Simulation summary

[transition-state theory on rev-vdW-DF2//r²SCAN+rVV10] H-covered Si(001)-2×1, reaction GeCl2(g) + H* → GeHCl2* (insertion in a surface bond) at a surface Si atom, 2.36 nm² cell (remark: not checked against measurements): log10 of the rate constant of crossing the barrier in s⁻¹ (from the adsorbed state, 800 °C) = 7.0, log10 of the rate constant of crossing the barrier in s⁻¹ (from the adsorbed state, 1000 °C) = 7.8
[transition-state theory on r²SCAN+rVV10] hydroxylated α-cristobalite SiO2(101) with 4.9 single silanols per nm², reaction O-H* + SiMe3Cl + H2O → O-SiMe3* + HCl + H2O (first ligand exchange), surface supercell of 1.63 nm² (remark: this method missed its lab check on barriers): log10 of the rate constant of crossing the barrier in s⁻¹ (from the adsorbed state, 100 °C) = -4.5, log10 of the rate constant of crossing the barrier in s⁻¹ (from the adsorbed state, 200 °C) = -1.3, log10 of the rate constant of crossing the barrier in s⁻¹ (from the adsorbed state, 300 °C) = 0.8, log10 of the rate constant of crossing the barrier in s⁻¹ (from the adsorbed state, 400 °C) = 2.3
[transition-state theory on ωB97M-V//r²SCAN+rVV10] 2×1-reconstructed Si(001), otherwise H-terminated, reaction Si3H8(g) → SiH(SiH3)2* + H* (dissociative adsorption) at the two atoms of one dimer (bare Ge and bare Ge), surface supercell of 2.36 nm² (remark: r2SCAN+rVV10 missed its lab check on barriers): log10 of the rate constant of crossing the barrier in s⁻¹ (from the adsorbed state, 800 °C) = 9.1, log10 of the rate constant of crossing the barrier in s⁻¹ (from the adsorbed state, 1000 °C) = 9.6